Within PBE, Fe3PtNi2 (#12) ((001) biaxial strain, ε∥ = +3%, ε⊥ = 0) is found to have a net magnetic moment μ of 1.7 μB per atom.
Within PBE, OsFe2Rh11C6 (#8) is found to have a net magnetic moment μ of 0.2 μB per atom.
Within r2SCAN, Mn2AuZn (#123) is found to have a net magnetic moment μ of 0.0 μB per atom.
Experiment gives Ni (Fm-3m) a saturation moment per atom of 0.6 μB (bulk value). fcc Ni was studied in PBE, where its net magnetic moment μ equals 0.6 μB per atom.
hexagonal YFeO3 (#194) (AFM, alternating (0001) planes) was studied in PBEsol, where its net magnetic moment μ equals 0.0 μB per atom.
A two-dimensional (2D) nanosheet of MnFeBr4 was studied in HSE06, where its net magnetic moment μ equals 1.5 μB per atom.
CoAl (R-3m) (+1% biaxial strain in the (0001) plane, other dimensions held) was studied in PBE, where its net magnetic moment μ equals 0.7 μB per atom.
NdIr3B2 (#191) (-1.2% strain applied along the [11-20] axis) was studied in LDA, where its net magnetic moment μ equals 0.5 μB per atom.
Within HSE06, SrTi2HfO6 (#155) (at 1.5 gigapascals) is found to have a net magnetic moment μ of 0.2 μB per atom.
Within r2SCAN, Li2CoTiO4 (C2/m) is found to have a net magnetic moment μ of 0.4 μB per atom.
V3Co2NiSi3 (#156) (+0.8% strain applied along the [1-100] axis) was studied in PBE, where its net magnetic moment μ equals 0.1 μB per atom.
Within PBE+U, Ca4GdAu2 (#2) is found to have a net magnetic moment μ of 0.0 μB per atom.